Computed values

formula & case & functional & Ni-O distance (new bond in the first product) [Å] & Ni-O Mayer bond order (new bond in the first product) & Hirshfeld charge on the Ni in the first product [e] & H-O distance (new bond in the second product) [Å] & H-O Mayer bond order (new bond in the second product) \\
\hline
gas-phase protolysis Ni(acac)2 + CH3CH(CH3)OH → Ni(CH3CH(CH3)O)(acac) + Hacac & Hacac: acetylacetone (enol), acac: acetylacetonate & ωB97X-D3(BJ) & 1.75 & 1.00 & 0.42 & 1.01 & 0.86 \\